Calculated properties

Sr2Fe3O3Se2 in Pbam
functional: DFT (r2SCAN)
average volume per atom: 15.8 Å³/atom